DFT results

Compound; Space group; System; Theory; Result
Li-Tl-Sn compound Li₄Tl₃Sn; I4/mmm; 119Sn Mössbauer spectrum; r²SCAN; "Sn isomer shift relative to CaSnO₃ or SnO₂ 2.25 mm/s; Sn quadrupole splitting -0.57 mm/s; electric field gradient Vzz at Sn 6.88 ×10²¹ V/m²; EFG asymmetry parameter η at the Sn site 0.00"
HfCo6Ga5; Cmmm; -; r²SCAN; V/N 12.3 A^3/atom
MgZrIr; Pnma; -; r²SCAN; density of electronic states at εF 0.57 per eV per atom
LaCuAu11; C2/m; -; r²SCAN; average interband ε₂ between 800 and 2500 nm 52